HISS run on H interstitial defect in the vicinity of the orthorhombic Hf₀.₅Zr₀.₅O₂(100)/a-SiO₂ interface, 4.1 Å into the orthorhombic Hf0.5Zr0.5O2 from interface 1, bonded to 1 O at charge +1, bonded to 1 Hf + 1 Zr at charge -1 (remark: one site in one model; the same calculation in HSE06 missed its lab check) finished: ε(+1/-1) − E_VBM (orthorhombic Hf₀.₅Zr₀.₅O₂) = 4.56 eV